Computed values

According to r²SCAN, Hg1 Rb2 Se2 (C2/m) has an average of the 8 shortest interatomic distances from the Rb site of 3.669 Å. At the r²SCAN+D3(BJ) level, Br4 O1 Os1 Rb1 (C2/m) shows an average of the 8 shortest interatomic distances from the Rb site of 3.432 Å.